DFT results

[HSE06] AlSi2C2N in Cmc21, No. 36: calculated band gap E_g = 3.7 eV
[r2SCAN] Li4IrO4 in P2/c (remark: the magnetic order is undecided): maximum atomic magnetic moment μ_max = 0.45 Bohr magnetons, volume magnetization μ_0M = 0.13 T, E(lowest non-FM order) − E(FM) = 1 meV per magnetic atom